First-principles data

We ran ωB97X-D3(BJ) on gaseous Fe(acac)2⁻ (quartet, anion of: bis(acetylacetonato)iron) and found that its shortest Fe-O distance (center to ligand) is 1.907 Å, its longest Fe-O distance (center to ligand) is 2.108 Å, its smallest O-Fe-O angle is 86 degrees and its largest O-Fe-O angle is 117 degrees.